Simulation summary

formula  symmetry  case  method  remark  result
clean (0001) facet of Co  -  reaction CoCp2 → Co(C5H5)* + C5H5* (CoCp2 = bis(cyclopentadienyl)cobalt) at a full inhibitor layer of aniline (bound by aniline → C6H6N* + ½ H2; 2.0 per nm²), slab cell with a surface area of 1.47 nm²  r2SCAN+rVV10  not checked against measurements; a surface atom is drawn up, over an unknown barrier; from a constrained structure, not a true saddle; the true top may be higher  ETS − E(separated reactants) 1.68 eV; activation energy from the adsorbed state 2.41 eV; ΔETS = ETS(with inhibitor) − ETS(without inhibitor), best site on each surface 2.86 eV
reactant complex of the gas-phase abstraction Ru(PhEt)(chd) + H → Ru(cyclo[C(CH2CH2)CHCHCHCHCH])(chd) + H2  -  doublet; PhEt: ethylbenzene, chd: 1,3-cyclohexadiene  ωB97X-D3(BJ)  -  C–H distance (bond broken in the reaction) 1.10 Å; C-H Mayer bond order (bond broken by the reaction) 0.97; internuclear distance R(H–H) of the bond created by the reaction 4.12 Å; H–H Mayer bond order (bond formed in the reaction) 0.00
clean germanium (001) 2×1 surface under an equibiaxial in-plane strain of −3.0%  -  neutral C atom on Ge's site, lateral cell area of 1.20 nm²  HSE06-D3(BJ)//r2SCAN+rVV10  r2SCAN+rVV10 missed its lab check; includes a rearrangement of the surface  segregation energy from the ninth to the second atomic layer, negative if favourable -0.24 eV
germanium-doped In₂O₃ (Ia-3) containing 9.5×10²⁰ cm⁻³ of substitutional Ge_In (3.12% of that sublattice)  -  periodic array of neutral dopants, site beside 6 O, at the undoped r2SCAN lattice, site symmetry -3  r2SCAN  not checked against measurements; another form is close in energy, and other methods may prefer it  (EF − E_CBM)_SOC − (EF − E_CBM)_noSOC for the rigid-band pristine host with the same number of electrons -0.001 eV
gas-phase dissociative electron attachment e⁻ + Se(OH)(OEt) → Se(OEt)⁻ + OH  -  -  B2GP-PLYP-D3(BJ)//ωB97X-D3(BJ)  not checked against measurements  reaction threshold energy from thermochemistry at 0 K 1.02 eV
HfCp2Me2 adsorbed on α-cristobalite SiO2(101) with 2.4 OSiMe3 and 2.4 OH per nm²  -  intact molecule, surface coverage 0.61 nm^-2  r2SCAN+rVV10  one of several forms of this termination  deformation energy of the substrate 0.01 eV; adsorbate deformation energy 0.00 eV; adsorbate-surface interaction energy E_int at the adsorbed geometry -0.55 eV; ΔEc,nl on adsorption (nonlocal dispersion term) -0.39 eV
BH + PH₃ dissociation channel of the isolated BH(PH₃) molecule  -  -  CCSD(T)//ωB97X-D3(BJ)  not checked against measurements  BDE(0 K) 0.67 eV
germanium-I  -  bromine diffusing interstitially, path: the lowest for long-range travel, charge +1  DD-r2SCAN  the same calculation in r2SCAN missed its lab check  minimum eigenvalue of ΔPij = Pij(saddle) − ⟨Pij(ground state)⟩, averaged over orientations, P being the elastic dipole tensor (positive for expansion) -3.4 eV; ΔP2 (ΔP1 ≤ ΔP2 ≤ ΔP3), principal values of the saddle-point elastic dipole minus the orientation-averaged ground-state dipole, positive = expansive 0.5 eV; max. principal value of the migration dipole tensor, transition state minus orientational average of the ground state (> 0 for expansion) 9.2 eV
clean (110) facet of W  -  reaction [C5H7O2]* + HfCp(OMe)3 → OMe* + [C5H7O2]Hf(C5H5)(OMe)2* (HfCp(OMe)3 = (cyclopentadienyl)trimethoxohafnium) at a full inhibitor layer of acetylacetone (enol) (bound by Hacac → C5H7O2* + ½ H2; 2.7 per nm²), 10 Pa gas pressure, 1.48 nm² cell  transition-state theory on rev-vdW-DF2//r2SCAN+rVV10  not checked against measurements; with estimated vibrations  log10 of the forward rate constant from the adsorbed state (s⁻¹) at 250 °C -14.3
the reaction RhI* → Rh* + I* on Rh(111)  -  -  RPBE//rev-vdW-DF2  this method puts whole depositions too far uphill  energy of reaction with all species adsorbed separately 0.04 eV
pair of identically oriented InSe monolayers undergoing interlayer slip from AbbA BccB to AbbA CaaC stacking  -  vertical pressure Pz = 4 GPa, site labels in bottom-up order, uppercase anions  r2SCAN+rVV10  this method missed its lab check  width of a shear domain wall in the Frenkel–Kontorova model 1.96 nm
H–O bond scission of OH* to H* + O* over the Si termination of tetragonal MoSi₂(112)  -  -  RPBE//rev-vdW-DF2  the surface itself rearranges  intrinsic activation energy of the surface step, from the adsorbed reactant 1.73 eV
stack of HfO2 on GaN(0001)  -  IF1, GaN(0001) Ga-face/HfO₂  r2SCAN  one small model of the interface; the same calculation in HSE06 missed its lab check  VBO, GaN relative to a-HfO₂, Ev(GaN) − Ev(a-HfO₂) 0.83 eV; conduction-band discontinuity ΔEc, amorphous HfO₂ minus GaN 1.25 eV
NiAl  Pm-3m  Pt on Al's site  r2SCAN  -  defect relaxation volume (216-site supercell) 3.0 Å³; distance from the point-defect atom to the closest nickel atom 2.60 Å; Bader charge of the Pt defect atom -1.48 e
Mg  I4/mmm  -  PBEsol  the lattice has imaginary phonons at 295 K in one or more functionals  cell length a 3.600 Å; unit-cell parameter c 3.4706 Å
2H-aluminum nitride  -  v(Al)-v(N) pair, charge 0, atom: Al with 3 N at 1.80 to 1.82 Å, 2.3 Å from the defect  r2SCAN ΔSCF  such values missed their lab check, which had only other elements  initial-state Al 2p binding-energy shift with respect to the pristine crystal 1.09 eV